Cd2OS(110) surface (space group I-42d), 5.8 Å thick by DFT-PBEsol => calculated band gap 1.26 eV
Ca2PtAs2, (001) thin film, thickness t ≈ 10 Å (ordered-cell indices), P substitution at the outermost As sites by DFT-HSE06 => calculated band gap 0.00 eV
Ba3SnN(11-20) surface (space group P63/mmc), 15.1 Å thick by DFT-HSE06 => calculated band gap 0.00 eV
UOSe (space group P4/nmm) by DFT-HSE06 (remark: doubtful) => calculated band gap 0.23 eV
In3Ga2P4Sb(11-20) surface (space group R3m), 8.2 Å thick by DFT-r2SCAN => calculated band gap 1.40 eV
SrMgH4 (space group Cmc21), (010) surface, 13.3 Å film by PBEsol+D3(BJ) => calculated band gap 2.56 eV
rock-salt CrN (space group Fm-3m), (001) surface, 18.2 Å film by HSE03 (remark: not the ground state) => calculated band gap 0.00 eV
MnCo5Ga4 (space group P4/mmm), (110) surface, 4.0 Å film by DFT-HSE06 => calculated band gap 0.00 eV
Pt8In(100) surface (space group I4/mmm), 12.6 Å thick by DFT-HSE06 => calculated band gap 0.00 eV
InAl2As3 (space group Cmc21) by WC => calculated band gap 1.08 eV
AgIn8 (space group I4/mmm), (100) surface, 19.6 Å film by GAM => calculated band gap 0.00 eV
Mo2C(010) surface (space group Pnnm), 13.0 Å thick by DFT-HSE06 => calculated band gap 0.00 eV; vs measured: bulk Mo2C (hexagonal, L'3 type, P63/mmc): band gap 0 eV (a metal, no gap)